Simulation summary

With DFT (PBE), we obtain for In2O3 (Pbcn) (+1% biaxial strain in the (001) plane) (remark: doubtful) a harmonic mean of the directional hole effective masses of 2.483 mₑ.
With DFT (PBEsol), we obtain for Na2TaNbO6 (R3) (remark: doubtful) a harmonic mean of the directional hole effective masses of 4.726 mₑ.
Calculations on orthorhombic NiCo3Si8 (Cmmm) (+2% uniaxial strain along [100]) with PET-OMat-S (machine-learned potential) yield a strain-induced change in total energy of 2.659 meV per atom and a stress along the uniaxial loading direction (positive for tension) of 3.364 GPa.
With LAK, we obtain for W2HfCN2 (I4/mmm) (remark: doubtful: it includes the strain energy of another functional's geometry) an E_form of -0.25 eV/atom.
Calculations on TiWC (P3m1) (at 10 GPa) with DFT (PBEsol) yield a V/N of 11.9 Å³ per atom.
Calculations on tetragonal CdSnO2 (P4mm) with PBE+D3(BJ) yield a lowest q = 0 optical phonon frequency ν_opt (minus sign if imaginary) of 111.2 1/cm.
With PBE+D3(BJ), we obtain for rhombohedral GaInSe2 (R3m) a harmonic mean of the directional hole effective masses of 0.121 mₑ, a Hill shear modulus of 17.47 GPa, an isotropic Young's modulus in the Voigt–Reuss–Hill (VRH) scheme of 43.55 GPa, a c11 of 75.23 GPa and a c12 of 21.52 GPa.
Calculations on In2Ni2Ga2O9 (Pbam) with r2SCAN meta-GGA yield a calculated E_CBM − E_VBM over the mesh k-points only (may exceed the true E_g, taken as 0 if below 0.1 eV) of 0.00 eV.
With PET-OMat-S (machine-learned potential), we obtain for rhombohedral Pb5SSe4 (R3m) (remark: doubtful: it relaxed to a cell whose proportions differ from the given one's by over 8%; without LO-TO splitting) a top zone-centre optical mode of 203 1/cm.
With DFT (PBEsol), we obtain for monoclinic Sn3S2Se (P2/m) a density ρ of 5.648 g/cc, an average distance from each atom to its closest neighbor of 2.885 Å, a unit cell dimension a of 7.106 Å, a b lattice parameter of 4.107 Å, a unit-cell edge length c of 10.06 Å and a β (conventional cell) of 90.02 °.
Calculations on monoclinic ZnCdMg2S4 (Pm) with r2SCAN meta-GGA yield an E_form of -1.28 eV/atom.
With LAK, we obtain for tetragonal lithium iron arsenide (P4/nmm) (+1.5% uniaxial strain along [001]) a total magnetic moment per atom of 0.78 μ_B/atom.